{"formula": "Hf₂SiAs₃", "sg": "P4̄m2, #115", "xc": "r2SCAN meta-GGA", "elastic shear modulus [GPa]": 61, "elastic modulus [GPa]": 157}
{"formula": "RhBi₆", "sg": "R3̄m, #166", "xc": "r²SCAN+rVV10", "elastic shear modulus [GPa]": 15, "elastic modulus [GPa]": 39}